{"formula": "GeSi3C3Sn", "sg": "P3m1", "case": "-1.2% biaxial strain in the (11-20) plane", "xc": "PET-OMat-S (machine-learned potential)", "energy relative to the unstrained cell [meV/atom]": 3.608, "mean in-plane stress, positive in tension [GPa]": -3.491}
{"formula": "α-silicon nitride", "sg": "P31c", "case": "-3% uniaxial strain along [1-100], other dimensions held", "xc": "r2SCAN", "energy relative to the unstrained cell [meV/atom]": 13.17, "uniaxial stress, positive in tension [GPa]": -13.47}
{"formula": "α-gallium arsenate", "case": "+3% biaxial strain in the (11-20) plane", "xc": "PBE", "energy relative to the unstrained cell [meV/atom]": 5.336, "mean in-plane stress, positive in tension [GPa]": 2.142}
{"formula": "CdSeO3 (cadmium selenite)", "sg": "Pnma", "case": "+3.38% shear strain between [010] and [100]", "xc": "PBE", "energy relative to the unstrained cell [meV/atom]": 0.865, "shear stress [GPa]": 0.568}